Computed values

With r2SCAN+rVV10, we obtain for the polar Pca2₁ phase of ZrO₂ with 6.25 cat.% La and compensating vacancies on 1.56% of O sites ((111) film at 0% biaxial strain, one quasi-random Zr30La2O63 cell) a CN_eff(La) of 6.6, an average bond distance of La to its bonded neighbors of 2.396 angstrom, a CN_eff(Zr) of 6.6, an average bond distance of Zr to its bonded neighbors of 2.144 angstrom, a CN_eff(O) of 3.3 and an average bond distance of O to its bonded neighbors of 2.149 angstrom.